Simulation summary

## In5Cl3I2(1 0 0) surface in #12, 19.0 Å thick film
HSE06 results
surface energy γ: 0.01 J/m2

## Ba2VN3 in #63
r²SCAN results
calculated maximum bandgap in the neighbourhood of the Fermi energy: 1.118 eV
calculated gap between the highest occupied and lowest unoccupied levels: 1.118 eV

## IrSn in #164, substitutional zinc impurity at the tin site, on 1 of 18 sublattice sites
HSE06 results
DOS within ~0.4 eV of EF: 0.333 states/eV per atom

## KNi2Sb2P2 in #71
MACE-MPA-0 (machine-learned potential) results
bulk modulus: 44 GPa

## TiMoS2Te2 in P-6m2
rev-vdW-DF2 results
DOS within ~0.4 eV of EF: 0.670 states/eV per atom

## ScNiAl4 in P21/m, (110) surface, 11.4 Å film
MACE-MPA-0 (machine-learned potential) results
surface energy γ: 1.54 J/m2

## Mn2Al5 in R-3m, neutral Al vacancy (14-fold site), 28-atom cell
PBEsol results
DOS within ~0.4 eV of EF: 0.750 states/eV per atom

## ZrMoSi in #62
SevenNet-l3i5 (machine-learned potential) results
atomic volume: 17.0 Å³/atom

## TlI3 (thallium triiodide) in #62, (0 1 0)-oriented surface, 15.5 Å thick film
PBEsol results
calculated band gap: 1.41 eV

## Cd2InAl3O8 in #8
TASK results
calculated maximum bandgap in the neighbourhood of the Fermi energy: 2.602 eV
calculated gap between the highest occupied and lowest unoccupied levels: 2.602 eV

## RuInO4 in #13
r²SCAN results
remark: not the ground state
formation enthalpy: -1.36 eV per atom

## PtNiZn3(0 0 1) surface in #15, 4.3 Å thick film
PBEsol results
remark: doubtful
DOS within ~0.2 eV of EF: 0.494 states/eV per atom

## YVO3 in Pnma, (001) surface, 10.4 Å film
r²SCAN results
DOS within ~0.2 eV of EF: 0.241 states/eV per atom
DOS spin polarization near EF: 100 %
maximum spin magnetic moment on a single atom: 1.618 μ_B

## InCu2Ga in #123
PBEsol results
remark: doubtful: the cell and its end members may not have kept one structure
excess enthalpy over a mechanical mixture of Pm-3m In3Ga and Pm-3m Cu3Ga: 147.6 meV/atom

## Pb6Sn2Se3Te5 in #38, neutral vacancy on the tellurium sublattice (site 4 of 4), 32-atom supercell, elemental reference states
HSE06 results
remark: doubtful: it includes the strain energy of another functional's geometry
E_f: 2.20 eV

## Hf3Ir2Au3 in #189
MS1 results
remark: doubtful
DOS within ~0.4 eV of EF: 0.467 states/eV per atom